Computed values

With PBEsol, we obtain for a neutral Bi vacancy in Sr₂Bi₂O₅ (space group P2₁/c, #14) (pure-element reservoirs, 36-atom supercell) a defect formation energy of 5.3 eV.
With r2SCAN+rVV10+SOC, we obtain for a neutral Te vacancy (next to 3 Hf) in a sheet of Hf₂PtSe₄Te₂ (pure-element reservoirs, 27-atom supercell) (remark: doubtful: it includes the strain energy of another functional's geometry) a defect formation energy of 2.1 eV.
With r²SCAN, we obtain for a neutral Bi vacancy in CsNa₂Bi (space group P3̄m1, #164) (pure-element reservoirs, 32-atom supercell) a defect formation energy of 3.0 eV.
With MACE-MPA-0 (machine-learned potential), we obtain for neutral interstitial Pt in La₂Pt₃InGa₄ (space group P4̄m2, #115) (pure-element reservoirs, 30-atom supercell) a defect formation energy of 0.4 eV.
Calculations on a neutral Ge interstitial in YMn2Ge2 (space group I4/mmm) (25-atom cell, from the pure elements) with r²SCAN yield a defect formation energy of 3.1 eV.
Calculations on neutral interstitial Cd in KAgCdS₂ (space group P2/c, #13) (pure-element reservoirs, 30-atom supercell) with MS2 (remark: doubtful: it includes the strain energy of another functional's geometry) yield a defect formation energy of 1.9 eV.
With LDA, we obtain for a neutral C interstitial in YAuGa₆ (space group P4/mmm, #123) (pure-element reservoirs, 32-atom supercell) (remark: doubtful: it includes the strain energy of another functional's geometry) a defect formation energy of 5.3 eV.
Calculations on a neutral Sb vacancy (site 1 of 2) in BaSb (space group P6̄2m, #189) (barium-rich, 36 atoms/cell) with r2SCAN+D3(BJ)-ATM (remark: doubtful: it includes the strain energy of another functional's geometry) yield a defect formation energy of -0.6 eV.
Calculations on a neutral Ti vacancy in TiNiSi₄ (space group C2/m, #12) (pure-element reservoirs, 36-atom supercell) with PET-OMat-S (machine-learned potential) yield a defect formation energy of 2.7 eV.
Calculations on a neutral As vacancy (4-fold site) in Al₃B₃P₄As₂ (space group P3m1, #156) (pure-element reservoirs, 48-atom supercell) with PET-OMat-S+D3(BJ) (machine-learned potential) yield a defect formation energy of 1.1 eV.
With r²SCAN, we obtain for a neutral Sb vacancy (site 1 of 2) in ordered InP₀.₅Sb₀.₅ (space group P3̄m1, #164) (pure-element reservoirs, 36-atom supercell) a defect formation energy of 0.2 eV.
With PBEsol, we obtain for a neutral Ge vacancy (site 1 of 5) in SnGe₅Se₃Te₃ (space group Cm, #8) (pure-element reservoirs, 36-atom supercell) a defect formation energy of 0.5 eV.
With r2SCAN+rVV10, we obtain for a neutral Sn vacancy (next to 8 In and 4 Sn) in In₄Sn₅ (space group I4/mmm, #139) (indium-rich, 27 atoms/cell) a defect formation energy of 0.3 eV.
With PBEsol, we obtain for a neutral Ru vacancy in RuRhCo (space group I4mm) (27-atom cell, from the pure elements) a defect formation energy of 2.2 eV.
With r²SCAN, we obtain for a neutral Mn-on-Co antisite in MnFe4CoNi2 (space group P2/m) (32-atom cell, from the pure elements) (remark: doubtful: it includes the strain energy of another functional's geometry) a defect formation energy of 0.7 eV.
Calculations on a neutral Se vacancy in YSeF (space group Pnma, #62) (pure-element reservoirs, 24-atom supercell) with OFR2 (remark: doubtful: it includes the strain energy of another functional's geometry) yield a defect formation energy of 4.6 eV.
With LDA, we obtain for neutral antisite W on the Ta sublattice (site 2 of 2) in Ta₂NbWS₈ (space group Pmm2, #25) (pure-element reservoirs, 24-atom supercell) (remark: doubtful: it includes the strain energy of another functional's geometry) a defect formation energy of 0.8 eV.
With PBEsol, we obtain for neutral antisite Mg on the Rh sublattice (site 2 of 4) in Mg₃LaRh₈ (space group Cm, #8) (pure-element reservoirs, 36-atom supercell) a defect formation energy of -0.3 eV.
Calculations on neutral antisite Mo on the Nb sublattice (site 1 of 2) in ordered Ta₀.₂₅Nb₀.₇₅Mo (space group Pmmm, #47) (pure-element reservoirs, 32-atom supercell) with r2SCAN+rVV10 yield a defect formation energy of 0.0 eV.
With optPBE-vdW, we obtain for a neutral Ti vacancy in ordered Zr₀.₅Ti₀.₅MoSi₂ (space group Pmm2, #25) (pure-element reservoirs, 32-atom supercell) (remark: doubtful: it includes the strain energy of another functional's geometry) a defect formation energy of 2.5 eV.
Calculations on a neutral Mg vacancy (12-fold site) in SrMg₈Zn₄ (space group C2/m, #12) (pure-element reservoirs, 26-atom supercell) with PBEsol yield a defect formation energy of 1.0 eV.
With r2SCAN-L, we obtain for a neutral S interstitial in 2H-CrS2 (space group P63/mmc) (24-atom cell, Cr-rich) (remark: doubtful: it includes the strain energy of another functional's geometry) a defect formation energy of 3.1 eV.
With LDA, we obtain for a neutral F vacancy in NaHF₂ (space group Pnnm, #58) (pure-element reservoirs, 32-atom supercell) (remark: doubtful: it includes the strain energy of another functional's geometry) a defect formation energy of 6.7 eV.
With vdW-DF3-opt1, we obtain for a neutral S-on-Sn antisite in a sheet of NbSn2S6 (27-atom cell, from the pure elements) (remark: doubtful: it includes the strain energy of another functional's geometry) a defect formation energy of 2.1 eV.